Computed values

Crystal; Symmetry; Method; Colour CIELAB (L*); Colour CIELAB (a*); Colour CIELAB (b*); Colour CIELAB (C*)
Ca₄ScIn₅; No. 123; r²SCAN; 81; 1; 2; 2
ZrTi₂Te; No. 63; r²SCAN; 77; 0.00; 1; 1
Ti2PtCu; P4/mmm; r²SCAN; 77; 3; 5; 5
Pr2Re3B6; C2/c; r²SCAN; 75; 1; 2; 3
MgMnRhCu; No. 119; r²SCAN; 81; 3; 0.00; 3
Sr2AuSb2; C2/m; r2SCAN+rVV10; 72; -3; 2; 4
La6RhIr; P-31c; r²SCAN; 78; 1; 6; 6
YAu₂Zn₄; No. 136; r²SCAN; 83; 1; 0.00; 1
CrNi₆In; No. 123; r²SCAN; 86; 1; 5; 5
VRhIrZn; F-43m; r²SCAN; 80; 3; -4; 5
PdTi₄S₈; No. 12; r²SCAN; 66; 5; 4; 6
MgAu₂Zn₄; No. 166; r²SCAN; 84; 13; 4; 13
Ca₄MgZn₃; No. 166; r²SCAN; 80; -3; -1; 3
Mg₂TiTaN₄; No. 10; r²SCAN; 54; -4; -16; 17
Mg₂Pd₂Pt₄P; No. 139; r²SCAN; 79; 4; 4; 5
BaLaZn10; Pmmm; r²SCAN; 85; -3; 1; 3
Y₃Ni₆Si₂; No. 229; r²SCAN; 84; -5; 17; 18
CaMg₁₅In₄; No. 123; r²SCAN; 93; 0.00; -1; 1
WCo₇; No. 187; r²SCAN; 84; 1; -1; 1
Mo₂Ni₅Ir₂; No. 2; r²SCAN; 85; 0.00; -1; 1
Y₃PtO; No. 63; r²SCAN; 75; -4; 14; 15
Ni₈AlGe₂; No. 12; r²SCAN; 79; 2; 7; 8
Sc₄Al₃Si; No. 25; r²SCAN; 73; 1; 1; 1
RhPdCuAl; No. 216; r²SCAN; 79; -2; 2; 2